Calculated properties

Compound & System & Functional & Remark & Result \\
\hline
parallel bilayer of H-WTe2 on SnS2 in AbC CaC stacking & sites lettered from the bottom, anions in capitals, strained to a common lattice & rev-vdW-DF2 & not checked against measurements; rough, as the gap is nearly or fully closed; sensitive to the choice of valence shells & energy relative to AbC AbA stacking 83.04 meV per unit cell; interlayer distance between facing atomic planes 3.878 Å \\
adsorbate-free Co(0001) & band of the C-H stretch of CH bonded to two C (2 modes per cell) at the reacting site after the step aniline → NHPh* + H* (aniline dissociates at a bond to H), 0.8 nm² cell & r2SCAN+rVV10 & the product may have lower forms & average bond length for the stretching mode 1.093 Å; longitudinal interatomic force constant (Cartesian IFC) of the bond 30.5 eV/Å² \\